Simulation summary

HSE06 predicts that AgIn5 (space group P4/mmm) has a density of states within about 0.4 eV of the Fermi energy of 0.394 states/eV per atom.

OFR2 predicts that a tin-on-titanium substitution (SnTi) (7-fold site) in Ti5Se4 (space group I4/m, tetragonal) (1-in-15 replacement) has a density of states within about 0.4 eV of the Fermi energy of 0.695 states/eV per atom.

r2SCAN gives a sulfur-on-tellurium substitution (STe) in PdTeI (space group P4_2/mmc, tetragonal) (1-in-8 replacement) (remark: doubtful) a density of states within about 0.4 eV of the Fermi energy of 0.406 states/eV per atom.

HSE06+D3(BJ) gives a neutral sulfur vacancy (VS) (site 2 of 4) in TaW2S4Se2 (space group Cm, monoclinic) (supercell of 27 atoms) a density of states within about 0.4 eV of the Fermi energy of 0.212 states/eV per atom.

r²SCAN+rVV10 gives a titanium-on-molybdenum substitution (Ti_Mo) (site 1 of 3) in Mo3VS3Se5 (space group P3m1, trigonal) (1-in-9 replacement) a density of states within about 0.4 eV of the Fermi energy of 0.310 states/eV per atom, a spin polarization P close to the Fermi level of -6.04 % and a largest atomic spin magnetic moment of 1.056 Bohr magnetons.

SOGGA gives a chlorine-on-carbon substitution (ClC) in Ti6CSb2 (space group P-62m, hexagonal) (1-in-6 replacement) a density of states within about 0.4 eV of the Fermi energy of 0.934 states/eV per atom.

AM05 predicts that V2Rh3Pt (space group Cmmm, orthorhombic) has a density of states within about 0.4 eV of the Fermi energy of 0.970 states/eV per atom.

HSE06 predicts that a rhodium-on-yttrium substitution (RhY) in AlB2-type YB2 (1-in-8 replacement) has a density of states within about 0.4 eV of the Fermi energy of 0.184 states/eV per atom.

r²SCAN+SOC predicts that a lithium-on-gallium substitution (LiGa) (9-fold site) in Nb5Ga4 (space group P6_3/mcm, hexagonal) (1-in-16 replacement) has a density of states within about 0.4 eV of the Fermi energy of 0.490 states/eV per atom.

LDA gives an arsenic-on-silicon substitution (As_Si) in Mn5Si3-type V5Si3 (1-in-12 replacement) a density of states within about 0.4 eV of the Fermi energy of 0.976 states/eV per atom, a total spin moment per cell of 0.000 Bohr magnetons and a largest atomic spin magnetic moment of 0.000 Bohr magnetons.

HISS predicts that a neutral sulfur vacancy (VS) (site 5 of 8) in Hf2ZrNbS8 (space group Pm, monoclinic) (supercell of 24 atoms) has a density of states within about 0.4 eV of the Fermi energy of 0.302 states/eV per atom.

rVV10 predicts that neutral tellurium on the sulfur site (TeS) (next to 3 Hf) in HfSnS2Te2 (space group P3m1, trigonal) (supercell of 24 atoms) has a density of states within about 0.4 eV of the Fermi energy of 0.360 states/eV per atom.